Formula & Space group & System & Method & Remark & Result \\
\hline
SnCoAc$_2$O$_6$ & C2/m, No. 12 & neutral oxygen-site vacancy (5-fold site), cell size N$_{atoms}$ = 30 & r2SCAN+rVV10 & not the ground state & computed widest gap near the Fermi level 0.969 eV; computed gap between filled and empty levels 0.969 eV \\
wurtzite-stannite CZTS & - & germanium dopant on a tin site, on 1 of 4 sublattice sites & HSE06 & - & computed widest gap near the Fermi level 1.445 eV; computed gap between filled and empty levels 1.445 eV \\
Sn$_3$Pd$_2$RhYLa$_2$ & Amm2, No. 38 & (010) face, t$_{film}$ = 19.6 Å & HISS & - & computed band gap 0.00 eV \\
MgCa$_2$Sr$_2$ & I4/mmm, No. 139 & (100) face, t$_{film}$ = 8.3 Å & PBEsol & - & work function 2.72 eV \\
IrY$_2$Si$_2$ & C2/m, No. 12 & nickel dopant on a silicon site (next to 1 Ir, 1 Si and 7 Y), on 1 of 12 sublattice sites & r2SCAN & - & lattice constant a 10.65 Å; lattice constant b 4.187 Å; lattice constant c 10.05 Å; mean distance from the doped site to its 9 nearest neighbours 2.859 Å; change in volume per atom 0.083 % \\
CaCu2SiSe4 & I222 & - & PET-OMat-S+D3(BJ) (machine-learned potential) & - & elastic Debye temperature 243.6 K \\
Sn$_2$Ti$_2$Sc$_2$N & I4/mmm, No. 139 & - & WC & - & density of states within about 0.2 eV of the Fermi level 0.748 states/eV per atom \\
cadmium cyanamide & R-3m, No. 166 & (11-20) face, t$_{film}$ = 5.3 Å & PBEsol & - & electron affinity 2.85 eV \\
AlZnSbTe & R3m, No. 160 & - & r2SCAN & - & hole mass (harmonic mean over directions) 0.216 m_e \\
InNbTa & I4mm, No. 107 & neutral indium-site vacancy, cell size N$_{atoms}$ = 27 & HSEsol & - & density of states within about 0.4 eV of the Fermi level 0.589 states/eV per atom \\
TiNb$_2$HfO$_8$ & Imm2, No. 44 & (100) face, t$_{film}$ = 10.1 Å & HISS & doubtful: a label or description may not fit the structure that was computed & work function 3.87 eV \\
γ-indium monoselenide & - & sheet, 2 layers thick & r2SCAN+D3(BJ) & - & ionization energy 5.90 eV \\
Ca2Ni3CuSi2 & P3m1 & - & r2SCAN+rVV10 & - & density of states within about 0.4 eV of the Fermi level 0.476 states/eV per atom \\
Al$_2$Ga$_5$ScN$_8$ & Cm, No. 8 & iron dopant on a gallium site (site 5 of 5), on 1 of 10 sublattice sites & r2SCAN & - & substitution energy 1.60 eV \\
pilsenite (Bi$_4$Te$_3$) & - & yttrium dopant on a bismuth site (6-fold site), on 1 of 16 sublattice sites & HSE06 & - & substitution energy -3.36 eV \\
NiCoCaGe$_2$ & I-4m2, No. 119 & - & PET-OMat-S (machine-learned potential) & - & bulk modulus 86 GPa \\